First-principles data

## α-cristobalite SiO2(101) slab with 4.9 single Si–OH groups per square nanometer of surface, reaction O-AlMe(OH)* + H2O → O-Al(OH)2* + CH4 (co-reactant's ligand exchange; following O-H* + AlMe3 → O-AlMe2* + CH4 and then O-AlMe2* + H2O → O-AlMe(OH)* + CH4; the grafted Al is bonded to one O and one OH of the surface), in-plane supercell area of 1.63 nm²
transition-state theory on HSE06-D3(BJ)//r²SCAN+rVV10 results
remark: r2SCAN+rVV10 missed its lab check on barriers
log10 of the rate constant of crossing the barrier in s⁻¹ (from the adsorbed state, 400 °C): 3.2